| crystal | symmetry | theory | remark | enthalpy of mixing ΔH_mix from the C2/m end members Ge5Se6 and Ge5S6 [meV/atom] |
|---|---|---|---|---|
| Ge5Se3S3 | Cm | r²SCAN | doubtful: it includes the strain energy of another functional's geometry | 6.152 |